r2SCAN with independent particles and HSE06's gap, at 589 nm gives orthorhombic LBO (LiB3O5) in Pna2_1 (gap: HSE06, wavelength: 589, thickness: 500) a sub-direct-gap refractive index n(589 nm) of 1.66 and a birefringence at 589 nm (if below the direct band gap) of 0.005. r2SCAN+rVV10 with independent particles and HSE06's gap, at 589 nm predicts that KAcSn2O6 in I-42m (gap: HSE06, wavelength: 589, thickness: 500) has a sub-direct-gap refractive index n(589 nm) of 2.00 and a birefringence at 589 nm (if below the direct band gap) of 0.011.